We ran r²SCAN+rVV10 on a 5-atom Zn cluster on bare TiN(100) (lowest form found, unreacted with the surface) (remark: this method missed its lab check; a larger cell may hold a lower, longer shape) and found that its binding energy per atom against isolated adatoms (positive if bound) is 0.56 eV, its energy to detach one atom as an isolated adatom is 0.61 eV, its energy per atom relative to the bulk metal is 0.71 eV, its binding energy per atom against free atoms (positive if bound) is 0.97 eV and its energy to split into adsorbed clusters of 3 and 2 atoms is 1.28 eV.
When Sn_5/H:Si(100)-(2×1), each dimer atom singly H-capped (lowest-energy geometry found, no chemical reaction with the support) is calculated with PBEsol (remark: the same calculation in r2SCAN+rVV10 missed its lab check; the intact adatom is only metastable; rests on an intact structure that is metastable against reacting with the surface), the binding energy per atom against isolated adatoms (positive if bound) is 1.17 eV and the energy to detach one atom as an isolated adatom is 1.70 eV.
When Au_6 cluster on monolayer MoSe2 (lowest-energy geometry found, no chemical reaction with the support) is calculated with PBEsol (remark: the same calculation in r2SCAN+rVV10 missed its lab check), the binding energy per atom against isolated adatoms (positive if bound) is 1.41 eV, the energy per atom relative to the bulk metal is 1.22 eV, the binding energy per atom against free atoms (positive if bound) is 2.52 eV, the energy to split into adsorbed clusters of 4 and 2 atoms is 1.91 eV and the energy to split into adsorbed clusters of 3 and 3 atoms is 2.71 eV.
We ran PBEsol on a 2-atom Mn cluster on β-Si3N4(10-10) with 4.5 NH2 and 4.5 NH per nm² (lowest form found, unreacted with the surface) (remark: the same calculation in r2SCAN+rVV10 missed its lab check) and found that its binding energy per atom against isolated adatoms (positive if bound) is 0.51 eV, its energy to detach one atom as an isolated adatom is 1.02 eV and its binding energy per atom against free atoms (positive if bound) is 1.19 eV.
We ran r²SCAN+rVV10 on a cluster of 4 tin atoms on a silanized, (101)-oriented α-cristobalite SiO2 substrate with 2.4 trimethylsilyloxy and 2.4 OH groups per square nanometre (lowest-energy geometry found, no chemical reaction with the support) (remark: this method missed its lab check; an atom lies within the surface; may include a change of the surface itself; includes the cost of raising sunken adatoms to the surface) and found that its binding energy per atom against isolated adatoms (positive if bound) is 1.72 eV and its energy to detach one atom as an isolated adatom is 2.96 eV.